Q: What does LDA give for ordered Hf₀.₅Ti₀.₅Te₂ (Cmmm)?
A: The DOS near EF (about ±0.2 eV) is 0.321 states/eV per atom.

Q: What does PBE+D3(BJ) give for Al1 N2 P1 (P6̄m2) (in the unit cell of AlBN₂)?
A: The DOS near EF (about ±0.2 eV) is 0.310 states/eV per atom and the mean carrier speed at the Fermi energy is 7.051 10⁵ m/s.

Task: estimate the PBE+D3(BJ) result for Ga2AuBi3 (P6/mmm).
Answer: DOS near EF (about ±0.2 eV) 0.480 states/eV per atom

Task: estimate the rev-vdW-DF2 result for the Li-Pd-Al compound LiPdAl₂ (Fm3̄m) (pressure: 5 GPa).
Answer: DOS near EF (about ±0.2 eV) 0.221 states/eV per atom, mean carrier speed at the Fermi energy 10.76 10⁵ m/s, shear modulus (VRH average) 63.78 GPa, Young's modulus (Voigt–Reuss–Hill average) 164.4 GPa, second-order elastic constant C11 167.3 GPa and second-order elastic constant C12 110.7 GPa

Q: What does r²SCAN give for the vanadium niobium sulfide VNbS₄ (P6̄m2) ((0001) plane strained biaxially by -2.4%)?
A: The DOS near EF (about ±0.2 eV) is 0.408 states/eV per atom, the spin polarisation of the electronic states near the Fermi level is 6.60 % and the maximum spin magnetic moment on a single atom is 1.063 μB.

Q: What does PBEsol give for the Au-In compound AuIn₄ (C2/m) ((100) plane strained biaxially by +2%)?
A: The DOS near EF (about ±0.2 eV) is 0.417 states/eV per atom, the strain energy is 4.174 meV atom⁻¹ and the mean in-plane stress (negative in compression) is 1.231 GPa.

Q: What does PBEsol give for the cadmium zinc nitride Cd₂ZnN₂ (I4/mmm) (uniaxial strain ε = +0.75% along [110])?
A: The DOS near EF (about ±0.2 eV) is 0.096 states/eV per atom, the strain energy is 0.181 meV atom⁻¹ and the uniaxial normal stress (compression negative) is 0.545 GPa.

Q: What does PW91 give for WMoO6 (P4/mmm) (remark: doubtful)?
A: The DOS near EF (about ±0.2 eV) is 0.076 states/eV per atom.

Q: What does PBEsol give for FeCoPtNi (Pmmm) (-1.5% uniaxial strain along [010]) (remark: doubtful: the k-mesh, or the interpolation on it, may be too coarse)?
A: The DOS near EF (about ±0.2 eV) is 0.732 states/eV per atom, the mean carrier speed at the Fermi energy is 3.639 10⁵ m/s and the spin polarisation of the electronic states near the Fermi level is -38.71 %.

Task: estimate the WC result for the Li-Ca-Ag-Cd compound Li₂Ca₄AgCd (R3̄m).
Answer: DOS near EF (about ±0.2 eV) 0.919 states/eV per atom

Task: estimate the WC result for B2 ZrRu.
Answer: DOS near EF (about ±0.2 eV) 0.305 states/eV per atom

Task: estimate the PW91 result for Mo (Im-3m).
Answer: DOS near EF (about ±0.2 eV) 0.630 states/eV per atom and mean carrier speed at the Fermi energy 7.963 10⁵ m/s

Task: estimate the PBE result for the nickel telluride NiTe (P6₃/mmc) (in the unit cell of TiTe) (remark: doubtful).
Answer: DOS near EF (about ±0.2 eV) 1.041 states/eV per atom and mean carrier speed at the Fermi energy 3.433 10⁵ m/s

Q: What does PBE give for the manganese nickel phosphide MnNiP (P6̄2m)?
A: The DOS near EF (about ±0.2 eV) is 0.594 states/eV per atom, the spin polarisation of the electronic states near the Fermi level is -64.55 % and the maximum spin magnetic moment on a single atom is 2.197 μB.

Task: estimate the r²SCAN result for B20 NiSi (P2₁3).
Answer: DOS near EF (about ±0.2 eV) 0.308 states/eV per atom, shear modulus (VRH average) 45.75 GPa, Young's modulus (Voigt–Reuss–Hill average) 127.6 GPa, second-order elastic constant C11 233.3 GPa, second-order elastic constant C12 186.9 GPa and second-order elastic constant C44 71.86 GPa
Experiment gives NiSi (Pnma) a Young's modulus of 132 GPa (average in polycrystalline thin film).

Q: What does optB88-vdW give for the chromium molybdenum nitride CrMoN₂ (P3̄m1) (remark: doubtful)?
A: The DOS near EF (about ±0.2 eV) is 0.673 states/eV per atom and the mean carrier speed at the Fermi energy is 4.398 10⁵ m/s.

Q: What does PBEsol give for the chromium nitride CrN (P6̄m2)?
A: The DOS near EF (about ±0.2 eV) is 0.660 states/eV per atom and the mean carrier speed at the Fermi energy is 3.498 10⁵ m/s.

Task: estimate the PBEsol result for the Co-Ni-Al compound CoNiAl₂ (Cmcm).
Answer: DOS near EF (about ±0.2 eV) 0.719 states/eV per atom and maximum spin magnetic moment on a single atom 0.001 μB

Q: What does PBE give for Au2 P1 Pb1 Sb1 (Amm2) ([010] axis strained by +3.6%, remaining dimensions unchanged)?
A: The DOS near EF (about ±0.2 eV) is 0.353 states/eV per atom.

Task: estimate the WC result for the Pd-Ni-Pb compound PdNiPb (P4/nmm) (in the unit cell of PdNiGe).
Answer: DOS near EF (about ±0.2 eV) 0.224 states/eV per atom

Q: What does LDA give for Li2F (P-3m1) (on the lattice of Ag2F)?
A: The DOS near EF (about ±0.2 eV) is 0.153 states/eV per atom and the mean carrier speed at the Fermi energy is 7.654 10⁵ m/s.

Task: estimate the PBE result for the barium cobalt arsenide BaCo₂As₂ (I4/mmm).
Answer: DOS near EF (about ±0.2 eV) 0.811 states/eV per atom, spin polarisation of the electronic states near the Fermi level 29.56 % and maximum spin magnetic moment on a single atom 0.392 μB

Task: estimate the PBEsol result for As1 Mn3 Ni3 P2 (P6̄).
Answer: DOS near EF (about ±0.2 eV) 0.630 states/eV per atom, spin polarisation of the electronic states near the Fermi level -61.47 % and maximum spin magnetic moment on a single atom 2.332 μB

Task: estimate the PBEsol result for the hafnium cobalt nickel silicide HfCoNi₂Si₄ (Pm) (uniaxial strain ε = -2% along [100]).
Answer: DOS near EF (about ±0.2 eV) 0.503 states/eV per atom, strain energy 1.687 meV atom⁻¹ and uniaxial normal stress (compression negative) -1.795 GPa